Calculated properties

Task: estimate the GGA-PBEsol result for ZrO2 (space group P42/nmc).
Answer: VRH shear modulus G 74.37 GPa, Hill Young's modulus E<sub>H</sub> 197.2 GPa, elastic tensor component C<sub>11</sub> 370.7 GPa, elastic tensor component C<sub>12</sub> 224.1 GPa and elastic tensor component C<sub>13</sub> 64.62 GPa
In experiments on ZrO2 (P42/nmc), the Young's modulus is 200 GPa (tetragonal (Y-TZP), ceramic, yttria-stabilised). In experiments on ZrO2 (monoclinic, P21/c), the shear modulus is 97 GPa (polycrystal, extrapolated to zero porosity).